DFT results

Formula & Symmetry & Case & observed & Functional & Remark & Result \\
\hline
Ti adatom on a freestanding 1T-phase PtS2 monolayer & - & - & - & r2SCAN+rVV10 & the same atoms are lower as another defect; one charge is never the lowest in HSE06 (negative U); such values missed their lab check & (1+/0) donor level above the valence band 0.24 eV; (1+/0) donor level below the conduction band 1.82 eV; absolute (+1/0) transition level (vacuum level = 0) -6.44 eV \\
zinc-blende Si0.5Ge0.5 & - & Ge vacancy defect, ordered alloy, total magnetic moment 0 μB for q = 0 and 1 μB for q = -1 & - & HISS & the same atoms are lower as another defect; the spin is unsure; this method missed its lab check & (0/1-) acceptor level above the valence band 0.66 eV; (0/1-) acceptor level below the conduction band 0.69 eV \\
molybdenite (molybdenum disulfide) & P6_3/mmc & Pd dopant on a Mo site & - & hybrid DFT (HSE06) & a less sure level; less sure for a partly filled d or f shell; a lower state may be missing & (0/1-) acceptor level above the valence band 0.57 eV; (0/1-) acceptor level below the conduction band 0.88 eV \\
monoclinic hafnium oxide & P2_1/c & N dopant on an O site next to H at an interstitial site, 3-fold Hf-coordinated O site, mean distance 2.08 Å, total magnetic moment 1 μB for q = +3 and 0 μB for q = +2, metastable configuration for q = +3 & - & DFT (r2SCAN) & it has rearranged away from the named sites; one charge is never the lowest (negative U); the pair isn't bound at some charges; one charge would lose its carrier to a band; the host itself traps this carrier about as well; this method missed its lab check & (3+/2+) triple donor level above the valence band -0.10 eV; (3+/2+) triple donor level below the conduction band 4.68 eV \\
Sn_W-V_S defect pair in a free-standing 2H-WS2 monolayer & - & - & - & r2SCAN+rVV10 & such values missed their lab check & (1+/0) donor level above the valence band 0.07 eV; (1+/0) donor level below the conduction band 1.90 eV; absolute (+1/0) transition level (vacuum level = 0) -5.88 eV; (0/1-) acceptor level above the valence band 0.99 eV; (0/1-) acceptor level below the conduction band 0.98 eV; absolute (0/-1) transition level (vacuum level = 0) -4.96 eV \\
Dy2O3 & Ia-3 & Ca on Dy's site, on the 8a site with 6 O neighbours at a mean 2.28 Å & - & r2SCAN with HSE06 band edges + a polaron self-interaction correction & the host's gap may be too narrow; this method missed its lab check; 4f levels left out & (0/1-) acceptor level above the valence band 0.97 eV; (0/1-) acceptor level below the conduction band 4.48 eV \\
zinc-blende ZnSe & - & In dopant on a Zn site & ZnSe (F-43m): defect level below the conduction band = 28.9 meV (for In, donor, Zn site), defect level below the conduction band = 28.2 meV (for In, donor, Zn site) & r2SCAN with HSE06 band edges + a hydrogenic model with r2SCAN's band mass & the host's gap may be too narrow; this method missed its lab check & (1+/0) donor level above the valence band 2.40 eV; (1+/0) donor level below the conduction band 0.02 eV \\
extra Ru atom in amorphous sp²-bonded BN & - & mean of per-cell minimum-energy sites & - & HSE06 on r2SCAN geometries & not checked against measurements; the glass is a bond-switching model; this method may prefer other sites & (2+/1+) double donor level above the valence band 0.60 eV; (1+/0) donor level above the valence band 1.64 eV \\
Cl on an outer site of N in free-standing monolayer MoSi2N4 & - & - & - & hybrid DFT (HSE06) & an unsure charge correction; such values missed their lab check & (2+/0) transition level above the valence band -0.16 eV; (2+/0) transition level below the conduction band 2.44 eV; absolute (+2/0) transition level (vacuum level = 0) -5.95 eV; (1-/2-) double acceptor level above the valence band 2.65 eV; (1-/2-) double acceptor level below the conduction band -0.36 eV; absolute (-1/-2) transition level (vacuum level = 0) -3.15 eV \\
zinc-blende indium arsenide & F-43m & B at an interstitial site & - & r2SCAN+rVV10 with HSE06 band edges + a hydrogenic model with r2SCAN's band mass & a lower state may be missing; spin-orbit coupling matters here, and is left out; this method missed its lab check & (1+/0) donor level above the valence band 0.42 eV; (1+/0) donor level below the conduction band 0.00 eV \\
in-plane V_S–V_S divacancy in free-standing monolayer 1T-SnS2 & - & - & - & hybrid DFT (HSE06) & such values missed their lab check & (2+/1+) double donor level above the valence band 1.27 eV; (2+/1+) double donor level below the conduction band 1.25 eV; absolute (+2/+1) transition level (vacuum level = 0) -6.17 eV; (1-/2-) double acceptor level above the valence band 2.84 eV; (1-/2-) double acceptor level below the conduction band -0.32 eV; absolute (-1/-2) transition level (vacuum level = 0) -4.60 eV \\
In_W in free-standing monolayer 2H-WSe2 & - & - & - & hybrid DFT (HSE06) & a charge is only barely stable; such values missed their lab check & (1+/0) donor level above the valence band 0.05 eV; (1+/0) donor level below the conduction band 2.03 eV; absolute (+1/0) transition level (vacuum level = 0) -5.43 eV; (1-/2-) double acceptor level above the valence band 2.06 eV; (1-/2-) double acceptor level below the conduction band 0.02 eV; absolute (-1/-2) transition level (vacuum level = 0) -3.42 eV \\
single Bi atom adsorbed on suspended single-layer black phosphorus & - & - & - & rev-vdW-DF2 & such values missed their lab check & (1+/0) donor level above the valence band 0.27 eV; (1+/0) donor level below the conduction band 0.51 eV; absolute (+1/0) transition level (vacuum level = 0) -4.89 eV; (0/1-) acceptor level above the valence band 1.01 eV; (0/1-) acceptor level below the conduction band -0.23 eV; absolute (0/-1) transition level (vacuum level = 0) -4.15 eV \\
beta-Si3N4 & P63/m & interstitial B & - & r2SCAN with HSE06 band edges & a lower state may be missing; the guest may have taken a host atom's site; the host's gap may be too narrow & (2+/1+) double donor level above the valence band 1.72 eV; (2+/1+) double donor level below the conduction band 4.05 eV; (1+/0) donor level above the valence band 3.46 eV; (1+/0) donor level below the conduction band 2.31 eV \\
corundum (alumina) & - & Ce dopant on an Al site & - & hybrid DFT (HSE06) & less sure for a partly filled d or f shell; the host's gap may be too narrow; not checked against measurements & (1+/0) donor level above the valence band 3.84 eV; (1+/0) donor level below the conduction band 4.27 eV \\
4H-silicon carbide & - & silicon divacancy, h-site Si next to h-site Si, N↑ − N↓ equivalent to 6 μB with defect charge -2 and 5 μB with defect charge -3, not the ground-state form but a metastable one at charge -2 & - & DD-r2SCAN & the same atoms are lower as another defect; the spin is unsure; the pair isn't bound at some charges & (2-/3-) triple acceptor level above the valence band 2.22 eV; (2-/3-) triple acceptor level below the conduction band 1.28 eV \\